Within PBEsol, a sheet of VPBr (-1% biaxial strain in its plane) (remark: doubtful) is found to have a magnetic moment of 0.1 μ_B/atom.
Within PBE+U, Gd4Ni2PtC5 (C2/m) is found to have a magnetic moment of 2.4 μ_B/atom.